Computed values

Compound  Case  Method  Remark  0 K thermochemical limit for the reaction [eV]
dissociative electron ionisation of isolated As(SH) (products: As⁺, SH, 2 e⁻)  -  PBE0-D3(BJ)//ωB97X-D3(BJ)  not checked against measurements; an atom's spin-orbit lowering may be too small  12.41
the gas-phase dissociative electron attachment e⁻ + InCl2(OMe) → InCl(OMe) + Cl⁻  -  ωB97M-V//ωB97X-D3(BJ)  not checked against measurements  0.15
the gas-phase dissociative electron attachment e⁻ + Si(SiH3)2 → Si(SiH3)⁻ + SiH3  -  CCSD(T)//ωB97X-D3(BJ)  not checked against measurements  0.91
the gas-phase ion-pair formation e⁻ + Zr(SiH3)(OMe)3 → Zr(OMe)3⁺ + SiH3⁻ + e⁻  -  ωB97M-V//ωB97X-D3(BJ)  not checked against measurements  7.11
the gas-phase dissociative ionization e⁻ + YOBr → YO⁺ + Br + 2 e⁻  -  ωB97M-V//ωB97X-D3(BJ)  not checked against measurements  10.11
dissociative electron ionisation of an isolated SiH2ClBr molecule giving neutral SiH2Br, Cl⁺ and 2 outgoing electrons  -  PBE0-D3(BJ)//ωB97X-D3(BJ)  not checked against measurements  17.53
gas-phase DEA reaction CFBr2 + e⁻ → CBr2⁻ + F  -  r2SCAN-D4//ωB97X-D3(BJ)  not checked against measurements  2.32
dissociative electron ionisation of an isolated RuOBr molecule giving neutral RuO, Br⁺ and 2 outgoing electrons  -  B2GP-PLYP-D3(BJ)//ωB97X-D3(BJ)  not checked against measurements; a ground state's spin is unsure  14.77
dissociative electron ionisation of an isolated POCl2 molecule giving neutral POCl, Cl⁺ and 2 outgoing electrons  -  B2GP-PLYP-D3(BJ)//ωB97X-D3(BJ)  not checked against measurements  14.48
the gas-phase dissociative electron attachment e⁻ + GeH2(NCMe) → GeH2⁻ + MeCN  NCMe: acetonitrile  PBE0-D3(BJ)//ωB97X-D3(BJ)  not checked against measurements  -0.40
gas-phase dissociative attachment (e + CoBr(CO)2 → CO + CoBr(CO)⁻)  -  B2GP-PLYP-D3(BJ)//ωB97X-D3(BJ)  not checked against measurements  -0.35
the gas-phase dissociative electron attachment e⁻ + Si(CH2Ph)F3 → Si(CH2Ph)F2⁻ + F  -  PBE0-D3(BJ)//ωB97X-D3(BJ)  not checked against measurements  4.91